MACE-MPA-0 (machine-learned potential) run on MnFe2CuGe2 (P3m1) (remark: without LO-TO splitting) finished: highest phonon wavenumber at q = 0 (without LO–TO splitting) = 233 1/cm